DFT results

LAK on r2SCAN geometries run on amorphous In-Ga oxide (In:Ga = 3:1), H atom (of a hydroxyl; nearest O at 0.978 and 2.44 Å; its O has Ga at 1.94 Å (which has 4 O), In at 2.29 Å (5 O), In at 2.35 Å (6 O)) at interstitial H (charge +1; as a hydroxyl; nearest metals Ga at 2.4 Å, In at 2.6 Å, In at 2.7 Å, In at 3.4 Å and In at 3.6 Å) (remark: such values missed their lab check, which had only other elements; a learned potential made the glass) finished: ²H QCC (C_Q) = 0.266 MHz, EFG tensor asymmetry = 0.04